r2SCAN with spin-orbit coupling predicts that Pb2AlBr7 (P1, triclinic) has a Rashba coefficient of the conduction edge in r2SCAN of 1.68 eV Å, a share of the conduction edge's spins on one axis in r2SCAN of 99 %, an overall share of the conduction edge's spins on one axis in r2SCAN of 95 % and a valley splitting of the valence edge in r2SCAN of 0.000 meV.